Calculated properties

We ran PBEsol on Si: the Si(001) surface with 1 F, 1 Si and 1 H added, structure 4b74e0 and found that its energy relative to the initial configuration is -0.74 eV.